We ran LAK on r2SCAN geometries on an O atom (bonded to 4 Zn at 1.96 to 2.01 Å) in amorphous InGaZnO4 of low density (5.53 g/cm³) (defect-free, quenched sample 6) (remark: such values missed their lab check; a learned potential made the glass) and found that its ¹⁷O quadrupolar coupling constant C_Q is 1.49 MHz.